DFT results

Compound; Symmetry; Functional; Result
Na2HgCl4; Pbam; r2SCAN; volume 24.0 Å³ per atom
tetragonal Ru2SrAs2; I4/mmm; r2SCAN; bulk modulus 84 GPa